DFT results

Formula  Symmetry  System  Theory  Remark  Result
tetragonal Fe2Rh5Pt  I4/mmm  -  r2SCAN  -  elastic constant C11 435 GPa; elastic constant C12 111 GPa; elastic constant C13 196 GPa; elastic constant C33 355 GPa; elastic constant C44 172 GPa; elastic constant C66 86.3 GPa
tetragonal La5Ge2As  I4/mcm  -  r2SCAN  -  electron occupation of the 4p subshell per germanium atom 2.8; occupied Ge 4p band centre relative to EF -1.99 eV; electron occupation of the 4s subshell per arsenic atom 1.5; occupied As 4s band centre relative to EF -10.77 eV; electron occupation of the 4p subshell per arsenic atom 3.8; occupied As 4p band centre relative to EF -2.90 eV
tetragonal Mg6PtGa  I4/mmm  -  r2SCAN  -  interband contribution to ε2 at 0.5 eV 85; interband contribution to ε2 at 0.75 eV 67; interband contribution to ε2 at 1 eV 64; interband contribution to ε2 at 1.25 eV 44; interband contribution to ε2 at 1.5 eV 32; interband contribution to ε2 at 2 eV 17
monoclinic C14H14CuIN2O2  Pc  -  r²SCAN+rVV10  -  energy above the hull (EAH) 211 meV/atom; cohesive energy 4.89 eV per atom; ρ_calc 2.01 g/cm^3; spin-orbit-corrected formation energy per atom -0.138 eV per atom
tetragonal Zr2CoAl8  P4/mmm  -  r2SCAN  metallic, and in good metals electrons carry most of the heat  Wiedemann–Franz estimate of κe at T = 300 K 50 W/mK; Pugh's ductility index (B/G) 1.42; longitudinal wave speed cL 7.33 km/s; transverse speed of sound 4.42 km/s; mean sound velocity vm 4.89 km/s; TD 573 K; κph,min 1.4 W/mK
Rb2Li2P2Se6  C2/m  -  r²SCAN+rVV10  -  P–Se nearest-neighbor distance 2.19 Å; Li–Se nearest-neighbor distance 2.59 Å; Rb–Se nearest-neighbor distance 3.51 Å
CaNi2Si2  P4/nmm  -  r2SCAN  -  interband contribution to ε2 at 3 eV 7.1; interband contribution to ε2 at 5 eV 7.3
monoclinic La4IrPTe2  P2/m  -  r²SCAN+rVV10  -  interband contribution to ε2 at 3 eV 10; interband contribution to ε2 at 5 eV 9.7
tetragonal K2NaPuF8  I4/mmm  -  r²SCAN+U  -  enthalpy of formation -3.27 eV per atom
orthorhombic V12Sn3Si  Pmmm  -  r2SCAN  -  3d-projected local density of states at the Fermi level per eV per vanadium atom 1.03; 5s-projected local density of states at the Fermi level per eV per tin atom 0.010; 5p-projected local density of states at the Fermi level per eV per tin atom 0.13; 3p-projected local density of states at the Fermi level per eV per silicon atom 0.11
orthorhombic CuCrSnS4  Imma  -  r2SCAN  -  Cr quadrupolar coupling constant CQ (absolute value) 1.38 MHz; Cr NQR frequency ν_NQR (highest line) 0.790 MHz; electric field gradient Vzz at Sn -2.33 ×10²¹ V/m²; EFG asymmetry parameter η at the Sn site 0.20
hexagonal Sc3PtAuIn3  P-6  -  r2SCAN  -  real part of the dielectric function at 633 nm -4.2; absorptive part ε2 of the complex permittivity for 633 nm light 19
monoclinic Li5RuO6  C2/m  Mössbauer hyperfine parameters of 99Ru  r2SCAN  -  Ru isomer shift relative to Ru metal 0.55 mm/s; Ru quadrupole coupling constant -0.17 mm/s; electric field gradient Vzz at Ru -2.14 ×10²¹ V/m²; EFG asymmetry parameter η at the Ru site 0.54
Ca2Pd2Si  C2/c  -  r2SCAN  -  CIELAB lightness 82; redness (a*) -2; b* value 7; CIELAB chroma 7
AlPaGeO6  P-31c  -  r²SCAN+SOC  -  valence-band spin splitting 0.00 meV; VB spin-splitting coefficient α 0.00 eV Å; energy separation of the spin-split conduction bands 0.00 meV; spin-splitting coefficient α for conduction electrons 0.00 eV Å
tetragonal Mg2ZrIn5  I4/mmm  -  r2SCAN  -  N(EF) 0.45 per eV per atom